DFT results

strontium magnesium selenide SrMgSe2 in P4/mmm | rev-vdW-DF2 (remark: doubtful: the cell and its end members may not have kept one structure) | excess enthalpy over a mechanical mixture of Fm-3m MgSe and Fm-3m SrSe 137.0 meV atom⁻¹